Calculated properties

According to r2SCAN, the (10-2) surface of Sr3W2O9 [C2/c] (ending in O over O and O) has an energy of occupied surface states above the valence band maximum of 0.17 eV and an azimuthally averaged tensile surface stress of 0.3 N/m. According to r2SCAN, the (101) face of ErSF [P4/nmm, tetragonal] (top layer S, then F) (remark: 4f levels left out) has an energy of occupied surface states above the valence band maximum of 0.36 eV and an azimuthally averaged tensile surface stress of 1.8 N/m. According to r²SCAN+rVV10, the (100) face of C5H9Cl5MoNO2 [P2_1, monoclinic] (top layer H, then H, half a layer of H, 2 C, half a layer of H, OH and Cl) has an energy of occupied surface states above the valence band maximum of 0.17 eV and an azimuthally averaged tensile surface stress of 0.0 N/m. According to r²SCAN+U, the (111) face of double perovskite Ba2NiMoO6 (top layer half a layer of Ni, then BaO3) has an energy of occupied surface states above the valence band maximum of 0.32 eV, an E_CBM − ESS (lowest unoccupied surface state) of 0.27 eV and an azimuthally averaged tensile surface stress of -0.8 N/m.